| Formula | System | Functional | Remark | Initial (pre-modification) average ICOHP of the surviving Au–Au back bonds of a lifted surface Au that gains 2 Br from the added atoms [eV] | Average ICOHP of the intact back bonds to Au after modification, for a lifted surface Au atom bonded to 2 added Br [eV] |
|---|---|---|---|---|---|
| Au(100) surface carrying 11.9 adsorbed bromine atoms per nm², with no termination before adsorption | 1.34 nm² cell | r2SCAN+rVV10 | a rebuilt layer, which a real surface needn't reach; from a provisional projection | -0.83 | -0.53 |